Calculated properties

| crystal | case | method | remark | result |
|---|---|---|---|---|
| the aqueous cleavage of the Si-Si bond of SiH3-SiH3 (a cluster model of silicon) by H2F3⁻ | 3 further explicit waters, etchant at 1 mol/L, associative path | PBE0-D3(BJ)/SMD//B3LYP-D4 | this method missed its lab check | Gibbs free energy of the reactant complex relative to the separated reactants at 25 °C 28.2 kJ mol⁻¹; relative Gibbs free energy of TS1 (Si-F bond forming and 2 H transfers, 25 °C, separated reactants set to zero) 77.1 kJ mol⁻¹; Gibbs energy of the addition intermediate at 25 °C measured from the isolated reactants 63.7 kJ mol⁻¹; ΔG(TS2) vs. separated reactants (Si–Si cleavage, 2 H transfers, 25 °C) 95.9 kJ mol⁻¹; G_rel of the product complex (25 °C, reference: infinitely separated reactants) -43.5 kJ mol⁻¹ |
| the aqueous cleavage of the Si-N bond of Si(NH2)2(OH)-NHSiH3 (a cluster model of silicon nitride) by HF2⁻ | 3 further explicit waters, etchant at 1 mol/L, associative path | r²SCAN-D4/SMD//B3LYP-D4 | this method missed its lab check | Gibbs free energy of the reactant complex relative to the separated reactants at 25 °C 2.5 kJ mol⁻¹; activation free energy from the separated reactants to the first transition state (Si–F bond formation) at 25 °C 31.5 kJ mol⁻¹; relative free energy ΔG of the adduct IM1 at 25 °C (separated reactants taken as zero) -39.9 kJ mol⁻¹; ΔG of the second intermediate vs. separated reactants (adduct, 25 °C) 32.8 kJ mol⁻¹; relative free energy ΔG of the adduct INT3 at 25 °C with the separated reactants as reference 2.2 kJ mol⁻¹; G_rel of the product complex (25 °C, reference: infinitely separated reactants) -55.1 kJ mol⁻¹ |